Computed values

| Compound | Symmetry | System | Method | Remark | Density of states within about 0.4 eV of the Fermi level [states/eV per atom] |
|---|---|---|---|---|---|
| Ti2Ni2SiGe | P2_1/m, monoclinic | at a pressure of 4 GPa | HSE06 | doubtful: the average over energy may be far from the value at the Fermi level itself, and can even change the other way | 0.216 |
| SnGe12Pb3 | Pm | - | vdW-DF-cx | - | 0.120 |